DFT results

| compound | space group | method | result |
|---|---|---|---|
| RbKBa₂P₂ | P4̄m2 | DFT-PBEsol | energy of formation -0.7 eV/atom |
| CS₂ | P4₂/mnm | rVV10 | volume 26 Å³/atom |